{"compound": "OH-terminated amorphous HfO2 (6.7 OH nm⁻²)", "system": "surface Hf atom (bonded to 6 O, and to F of the adsorbate; 3.3 Å below the adsorbate-free surface's top heavy atom) beside intact adsorbed CHF3, adsorbed at a surface density of 0.84 × 10¹⁴ per cm²", "method": "r2SCAN on r2SCAN+rVV10 geometries", "remark": "one small patch, and a learned potential made the glass", "net Bader charge of the hafnium atom in the ground state [e]": 2.61, "final-state partial charge on Hf from Bader analysis, including the charge of the core hole [e]": 2.76}